Calculated properties

According to r2SCAN meta-GGA, AgSrCO3F (P-6m2) has an average volume per atom of 15.1 Å³ per atom.